Cu(110) (clean surface), C atom (in CO; bonded to O, and to Cu of the surface) of the adsorbed product of the step CoCp(CO)2 → Co(C5H5)(CO)* + CO*, θ = 0.93 nm⁻² by r²SCAN ΔSCF on r²SCAN+rVV10 geometries (remark: not checked against measurements; the product may have lower forms) -> core-level C 1s binding-energy shift (relative to C bonded to O and Co in gaseous CoCp(CO)2, after adding the adsorbate-free surface's work function) -2.21 eV, initial-state part of the C 1s shift (relative to C bonded to O and Co in gaseous CoCp(CO)2, after adding the adsorbate-free surface's work function) 1.04 eV, final-state (screening) part of the C 1s shift (relative to C bonded to O and Co in gaseous CoCp(CO)2, after adding the adsorbate-free surface's work function) -3.25 eV